Computed values

crystal & symmetry & system & method & result \\
\hline
Ti4C3N & R-3m & (0001) plane strained biaxially by -2.25% & GFN1-xTB (tight binding) & energy relative to the unstrained cell 15.04 meV/atom; mean in-plane stress, positive in tension -11.62 GPa \\
ZrVTe8 & P422 & uniaxial strain ε = +0.5% along [110] & PET-OMat-S (machine-learned potential) & energy relative to the unstrained cell 0.137 meV/atom; uniaxial stress, positive in tension 0.279 GPa \\
TiTaAl6 & P4/mmm & +1% biaxial (001) strain at constant perpendicular cell length & EAM (force field) & energy relative to the unstrained cell 1.959 meV/atom; mean in-plane stress, positive in tension 1.793 GPa \\
AuBr & P42/ncm & -2.4% biaxial strain in the (001) plane & PBE+D3 & energy relative to the unstrained cell 4.399 meV/atom; mean in-plane stress, positive in tension -1.271 GPa \\